First-principles data

transition-state theory on r²SCAN+rVV10 run on α-cristobalite SiO2(101) with 4.9 single silanols per nm², reaction O-BCl2* + H2O → O-BCl(OH)* + HCl (co-reactant's ligand exchange; following O-H* + BCl3 → O-BCl2* + HCl; the grafted B is bonded to one O of the surface), 1.63 nm² cell (remark: this method missed its lab check on barriers) finished: common logarithm of the barrier-crossing frequency per free site, in s⁻¹, from the gas at 1 Torr and 400 °C = 4.7, base-10 logarithm of the rate constant (s⁻¹) at 100 °C, with the adsorbed state as the initial state = 8.2, base-10 logarithm of the rate constant (s⁻¹) at 200 °C, with the adsorbed state as the initial state = 9.1, base-10 logarithm of the rate constant (s⁻¹) at 300 °C, with the adsorbed state as the initial state = 9.6, base-10 logarithm of the rate constant (s⁻¹) at 400 °C, with the adsorbed state as the initial state = 10.0
DFT-PBEsol run on indium gallium zinc oxide (ZnInGaO₄) (No. 160), point defect Nb_Zn, modeled as ordered, charge state q = +3 (remark: its small supercell probably lowers the symmetry) finished: Nb–O distance to the 3 nearest O neighbors = 1.87 Å, k_stretch(Nb–O) for the 3 nearest O atoms = 20.4 eV/Å², separation between niobium and its 4th closest neighboring oxygen atom = 1.89 Å, spring constant along the line from niobium to the 4th closest oxygen atom = 17.6 eV/Å², separation between niobium and its 5th closest neighboring oxygen atom = 2.32 Å, spring constant along the line from niobium to the 5th closest oxygen atom = 0.3 eV/Å²